{"formula": "antipolar orthorhombic (Pbca) ZrO2 with Er on 6.25% of the cation sites and compensating vacancies on 1.56% of the O sites", "case": "clamped to the polar phase's (111) plane at -2% biaxial strain, in its own lowest orientation, one quasi-random Zr30Er2O63 cell", "xc": "r2SCAN+rVV10", "mean Bader net atomic charge on erbium [e]": 2.19, "mean Bader net atomic charge on zirconium [e]": 2.68, "mean Bader net atomic charge on oxygen [e]": -1.35}